We ran DD-RSH-CAM on Fe on Si's site in alpha-Si3N4 (space group P31c) (on the 6c site with 4 N neighbours at a mean 1.74 Å) and found that its nearest-neighbour Fe–N distance, charge state -1 is 1.89 angstrom, its Δr(Fe) from the lattice site, q = -1 is 0.07 angstrom, its nearest-neighbour Fe–N distance, charge state -2 is 1.95 angstrom and its Δr(Fe) from the lattice site, q = -2 is 0.09 angstrom.
When the aqueous equilibrium [Fe(H2O)6]³⁺ + C5H5N ⇌ [Fe(C5H5N)(H2O)5]³⁺ + H2O (ligand, in any protonation state: pyridine) is calculated with PBE0-D3(BJ)/SMD//B3LYP-D4 with 12 explicit outer waters (remark: the same calculation in ωB97M-V/SMD missed its lab check; the method's mean absolute error on like measurements is 2.2 log units), the log₁₀ K_bind (25 °C) is 1.7.